Formula & Space group & System & Method & Remark & Result \\
\hline
BiBaLi & P4/nmm & neutral bismuth monovacancy (VBi), 24-atom supercell, elemental reference states & AM05 & doubtful: it includes the strain energy of another functional's geometry & E_form 3.15 eV \\
Al₄Ga₂AuLa & P4/mmm & mercury substitutional on gold (HgAu), Hg doping level: 25% & r2SCAN meta-GGA & - & density of states within about 0.4 eV of the Fermi energy 0.248 states/eV per atom \\